Simulation summary

Compound & Space group & System & Functional & Result \\
\hline
rhombohedral Re$_{4}$As$_{6}$S$_{3}$ & R3m, No. 160 & -1% uniaxial strain along [11-20] & PBEsol & energy relative to the unstrained cell 1.005 meV/atom; uniaxial stress, positive in tension -1.635 GPa \\
tetragonal bismuth oxyselenide & I4/mmm, No. 139 & -1.5% uniaxial strain along [001] & PBEsol & energy relative to the unstrained cell 1.553 meV/atom; uniaxial stress, positive in tension -1.659 GPa \\
Cd3Zn2S3Se2 & Cm & +2.25% shear strain between [001] and [010] & PET-OMAD-S (machine-learned potential) & energy relative to the unstrained cell 0.667 meV/atom; shear stress 0.401 GPa \\
cubic potassium niobium oxide & - & -2.4% uniaxial strain along [111] & rev-vdW-DF2 & energy relative to the unstrained cell 5.737 meV/atom; uniaxial stress, positive in tension -5.872 GPa \\